Calculated properties

amorphous SiO2 with 4.1 OH per nm², reaction O-H* + HfCl4 → O-HfCl3* + HCl at a full inhibitor layer of dichlorodimethylsilane (bound by SiMe2Cl2 + H* → SiC2H6Cl* + HCl; 2.8 per nm²), less one molecule per cell,, 1.45 nm² cell / ωB97M-V//r2SCAN+rVV10 (remark: not checked against measurements; one patch of a glass that a learned potential made; the slab has a lower form) / transition-state energy (relative to the separated reactants): -0.22 eV / activation barrier (from the adsorbed state): 0.79 eV / shift of the transition-state energy by the inhibitor (inhibited less uninhibited surface, each at its best site): 0.49 eV / reaction energy (from the separated reactants to the adsorbed products): -0.47 eV / reaction energy (from the separated reactants to the separated products): -0.34 eV
reduced-density amorphous InGaZnO₄ (ρ = 4.75 g cm⁻³), O atom (bonded to 2 Ga and 1 Zn; 2.82 Å from the defect) at interstitial H (charge +1; as a hydroxyl; nearest metals Ga at 2.3 Å, Ga at 2.6 Å, In at 2.7 Å, Ga at 2.9 Å and Ga at 3.1 Å) / LAK on r2SCAN geometries (remark: such values missed their lab check; a learned potential made the glass; includes a lasting rearrangement of the glass) / quadrupole coupling C_Q of ¹⁷O: 5.55 MHz